{"compound": "Ir2SmGe2", "space_group": "P4/nmm", "method": "r²SCAN", "mean Bader charge (Sm) [e]": 1.70, "mean Bader charge (Ir) [e]": -1.15, "mean Bader charge (Ge) [e]": 0.30}
{"compound": "SnLa4As2Te", "space_group": "P2/m", "method": "r²SCAN+rVV10", "mean Bader charge (La) [e]": 1.59, "mean Bader charge (Sn) [e]": -1.59, "mean Bader charge (As) [e]": -1.71, "mean Bader charge (Te) [e]": -1.32}
{"compound": "Mn2IrS6", "space_group": "P-1", "method": "r²SCAN+rVV10", "mean Bader charge (Mn) [e]": 1.32, "mean Bader charge (Ir) [e]": 0.65, "mean Bader charge (S) [e]": -0.55}
{"compound": "beta-tridymite SiO2", "space_group": "P63/mmc", "method": "r²SCAN", "mean Bader charge (Si) [e]": 3.38, "mean Bader charge (O) [e]": -1.69}
{"compound": "In6AgRhBa2", "space_group": "P-3m1", "method": "r²SCAN", "mean Bader charge (Ba) [e]": 1.13, "mean Bader charge (Rh) [e]": -0.92, "mean Bader charge (Ag) [e]": -0.38, "mean Bader charge (In) [e]": -0.16}
{"compound": "Zr3NiPtAuZn3", "space_group": "P-6", "method": "r²SCAN", "mean Bader charge (Zr) [e]": 1.66, "mean Bader charge (Ni) [e]": -1.39, "mean Bader charge (Pt) [e]": -1.92, "mean Bader charge (Au) [e]": -1.32, "mean Bader charge (Zn) [e]": -0.12}
{"compound": "MgTaNbO6", "space_group": "P-31c", "method": "r²SCAN", "mean Bader charge (Mg) [e]": 1.79, "mean Bader charge (Ta) [e]": 2.99, "mean Bader charge (Nb) [e]": 2.86, "mean Bader charge (O) [e]": -1.27}
{"compound": "GaRh2Li", "space_group": "Fm-3m", "method": "r²SCAN", "mean Bader charge (Li) [e]": 0.84, "mean Bader charge (Rh) [e]": -0.68, "mean Bader charge (Ga) [e]": 0.51}
{"compound": "Mn2NiTe3", "space_group": "P21/m", "method": "r²SCAN+rVV10", "mean Bader charge (Ni) [e]": -0.09, "mean Bader charge (Mn) [e]": 0.83, "mean Bader charge (Te) [e]": -0.53}
{"compound": "K2CuFeC6N6", "space_group": "C2/m", "method": "r²SCAN", "mean Bader charge (K) [e]": 0.90, "mean Bader charge (Cu) [e]": 1.29, "mean Bader charge (Fe) [e]": 1.05, "mean Bader charge (C) [e]": 0.82, "mean Bader charge (N) [e]": -1.51}
{"compound": "AuCuNi", "space_group": "C2/m", "method": "r²SCAN", "mean Bader charge (Ni) [e]": 0.19, "mean Bader charge (Cu) [e]": 0.24, "mean Bader charge (Au) [e]": -0.43}
{"compound": "PdBa4P", "space_group": "P2/m", "method": "r²SCAN+rVV10", "mean Bader charge (Ba) [e]": 0.87, "mean Bader charge (Pd) [e]": -1.59, "mean Bader charge (P) [e]": -1.89}